DFT results

compound	space group	case	method	remark	result
ZrO2	P42/nmc, tetragonal	-	an optimally tuned hybrid (PBE-based)	-	tuned short-range Fock exchange fraction α 24.1 %; position variance ⟨r²⟩ − ⟨r⟩² of the tuning Wannier function 1.21 Å²
half-Heusler MnPtSn	-	-	r2SCAN meta-GGA	-	ΔR between polarizations at 633 nm 0 points; mean interband contribution to Im ε between 800 and 2500 nm 17.9; average C_abs/V of a small sphere in water (λ = 700–1350 nm) 7.9 μm² per μm³; average C_abs/V of a small sphere in water (λ = 400–700 nm) 22.9 μm² per μm³
CuMg2InS4	Pmn21	temperature: 300	r2SCAN meta-GGA	-	lattice thermal conductivity along the most conductive direction at 300 K (BTE, r2SCAN) 6.79 W m⁻¹ K⁻¹; isotopically pure average lattice thermal conductivity at 300 K (r2SCAN, BTE) 6.28 W m⁻¹ K⁻¹; proportion of heat-carrying phonon scattering due to four-phonon interactions in an r2SCAN BTE calculation at 300 K 12.9 %; mean free path above which phonons carry half of the heat at 300 K (Boltzmann transport, r²SCAN) 147.3 nm; lattice contribution to the thermal conductivity along a at 300 K (Boltzmann transport, r2SCAN functional) 6.79 W m⁻¹ K⁻¹; κ_L along b at 300 K (r2SCAN, phonon BTE) 5.52 W m⁻¹ K⁻¹
CdZn2Te3	Cc, monoclinic	(22-1) face	r²SCAN+rVV10	-	E_surf 0.52 J m⁻²
Mn3(AsO4)2	I-4, tetragonal	-	r²SCAN+U	-	largest local moment 4.31 μB; magnetization 0.12 T; energy advantage of parallel spin alignment over the best alternative arrangement -15 meV per magnetic atom
Bi2ScS4Cl	C2/m, monoclinic	-	r²SCAN+rVV10	-	theoretical density 5.68 g/cm^3; decomposition energy (negative if stable) 10 meV/atom; E_coh per atom 4.02 eV/atom
RbHoBr4	C2/c, monoclinic	-	derived from HSE06, and from the Bethe-Salpeter equation (on r²SCAN's bands, from G0W0's gap), with any spin-orbit correction	-	spin-orbit-corrected transition energy of the lowest dipole-allowed exciton 5.91 eV
DyCo2Ge2	I4/mmm, tetragonal	-	r2SCAN meta-GGA	-	hardening of the highest Raman-active phonon for 1% linear compression 14.9 cm^-1
bixbyite-type Pm2O3	-	-	HSE06 hybrid DFT	4f levels left out	calculated band gap 5.22 eV
K2Cr3Te6	C2/m, monoclinic	-	r²SCAN+rVV10	-	width of the transparency window above the lowest plasmon 0.00 eV; bandwidth of hyperbolic dispersion 0.27 eV; metric chroma (C*) 2; L* 62; color coordinate a* -1; CIELAB b* 2
Li3AuO3	P42/mnm, tetragonal	-	r²SCAN+rVV10	-	modulus of elasticity in shear 35 GPa; modulus of elasticity in tension 92 GPa
monoclinic LaTaO4	-	-	r²SCAN, of the electrons alone, at long wavelengths	-	refractive index n 2.173; birefringence Δn 0.050
double perovskite Sr2ScTaO6	P21/c, monoclinic	-	r2SCAN meta-GGA	-	incompressibility 165 GPa
Sc4GaTe3	P2/c, monoclinic	-	r²SCAN+rVV10	-	net spin moment 0.00 μ_B/atom
Li6Si2O7	P-421m, tetragonal	-	HSE06 hybrid DFT	-	calculated minimum direct band gap 6.90 eV
MgTa3Fe8	P3m1	-	r2SCAN meta-GGA	-	cell volume per atom 13.4 Å³/atom